Simulation summary

1. hydroxylated wurtzite ZnO(0001) with a bridging OH density of 5.6 × 10¹⁴ cm⁻², surface O atom (bonded to H and Zn, and to Ga of the adsorbate; 0.4 Å above the adsorbate-free surface's top heavy atom) beside the adsorbed product of the step O-H* + O-GaMe2* → (O)2GaMe* + CH4 (earlier: GaMe3 binds at O-H and loses Me as CH4), coverage 0.92 per nm²: r2SCAN ΔSCF on r2SCAN+rVV10 geometries (remark: its lab check passed, but had no case like this; the slab has an unscreened polarization field; the product may have lower forms) final-state (screening) contribution to the O 1s binding energy shift from the substrate line 1.05 eV
2. amorphous Al2O3 on amorphous InGa3Zn2O8, O atom (bonded to 2 Ga at 1.79 to 1.93 Å and 1 In at 2.15 Å; 4.6 Å from the defect's centre; 4.6 Å into the amorphous InGa3Zn2O8 from the interface) at an O vacancy (charge 0; 6.5 Å into the amorphous InGa3Zn2O8 from the interface) in a stack: PBEsol ΔSCF on HSE06 geometries (remark: atoms' shifts narrowly missed their lab check; one small model of the interface) contribution of final-state screening to the oxygen 1s XPS shift compared with the same atom without the defect 0.13 eV